At the r2SCAN+rVV10 level, Br-substituted SrO-terminated tetragonal SrTiO3(001), initially bare, with 2.5 O per nm² each swapped for 2 Br (1.21 nm² slab cell) (remark: a rebuilt layer, which a real surface needn't reach; from a provisional projection) shows a ⟨ICOHP⟩ of intact Sr–O back bonds, before modification, surface Sr sites taking up 2 added Br of -0.61 eV and an ICOHP_avg,after of retained Sr–O back bonds for surface Sr coordinated by 2 added Br of -0.62 eV.

At the r2SCAN+rVV10 level, α-quartz SiO2(10-10) with 7.6 vicinal silanols per nm², after replacing 7.6 OH per nm² by F (1.31 nm² cell) (remark: from a provisional projection) shows a ⟨ICOHP⟩ of intact Si–O back bonds, before modification, surface Si sites taking up 1 added F of -9.04 eV and an ICOHP_avg,after of retained Si–O back bonds for surface Si coordinated by 1 added F of -9.11 eV.